Calculated properties

When an isolated Nb solute atom in BaAg2Sn2 (I4/mmm, #139) is calculated with r2SCAN meta-GGA (remark: it replaces Ag), the ΔH_sol at saturation is 1.28 eV and the solute relaxation volume is 3.0 Å³ per solute atom.